Calculated properties

| formula | symmetry | system | functional | theoretical band gap [eV] |
|---|---|---|---|---|
| HfPdCuSi2 | I-4m2, #119 | - | r2SCAN+SOC | 0.00 |
| SnPbSi2Se6 | P312, #149 | - | HISS | 0.74 |
| Mg2PbS3 | P-3m1, #164 | +1% (0001) biaxial strain | TASK | 2.26 |
| Pd2Al | Cmc21, #36 | - | DFT-PBEsol | 0.00 |